Calculations on AgMgBa6 (I4/mmm) with vdW-DF-cx (remark: doubtful: it includes the strain energy of another functional's geometry) yield a formation energy of 0.0 eV/atom.

With SevenNet-l3i5 (machine-learned potential), we obtain for CdNi6Ta (P4/mmm) (under biaxial strain of -1% in the (001) plane) a volume of 12 Å³/atom.

With TM, we obtain for CrRuFe2P4 (Pm) a net magnetic moment of 0.3 μB/atom.

With DFT-HSE06, we obtain for BiPd6Pb (Cmmm) (ordered Cmmm structure) a calculated band gap of 0.0 eV.

With DFT-PBEsol, we obtain for Ca2HfTiO6 (P4/mbm) an energy relative to the I4/m order of 4.827 meV/atom.

Calculations on Ga12W (Im-3) with SevenNet-l3i5 (machine-learned potential) (remark: without LO-TO splitting) yield a highest zone-center phonon frequency of 155 cm-1.

With DFT (LDA), we obtain for zincblende iridium mononitride a volume of 12 Å³/atom.

Calculations on BiPt2N3 (P2_1) with DFT (LDA) (remark: doubtful: it includes the strain energy of another functional's geometry) yield a formation energy of 0.3 eV/atom.

With PET-MAD-S 1.6 (machine-learned potential), we obtain for PtRhScLi (F-43m) (same cell size and shape as MgScRhPt) a longitudinal speed of sound in a polycrystal of 3.832 km/s, a transverse speed of sound in a polycrystal of 1.964 km/s and an elastic Debye temperature of 260.2 K.

Calculations on copper cadmium tin sulphide (Cu2CdSnS4) (Fmm2) with DFT-r2SCAN yield a volume of 21 Å³/atom.

With DFT-r2SCAN, we obtain for Ti6RuPd (Pm-3) a density of states within about 0.2 eV of the Fermi level of 1.300 states/eV per atom.

Calculations on PbSnZn2Se4 (R3m) with DFT-HSE06 yield a calculated band gap of 0.0 eV.

Calculations on CrV2CN2 (I4/mmm) with DFT-PBEsol (remark: not the ground state) yield a lowest optical phonon at the zone centre (negative if imaginary) of 93.58 cm⁻¹.

Calculations on Mo2CrTiC2N2 (P-3m1) with PBEsol+DMFT yield a largest lasting moment of a d shell in the paramagnet of 0.201 μB, a largest instantaneous moment of a d shell of 1.899 μB and a mass enhancement of the quasiparticles of 1.205.

Calculations on PdCa8 (Fm-3m) with DFT-r2SCAN yield a formation energy of -0.2 eV/atom.

With vdW-DF2, we obtain for VWSi4C6 (P3m1) a density of states within about 0.4 eV of the Fermi level of 0.354 states/eV per atom.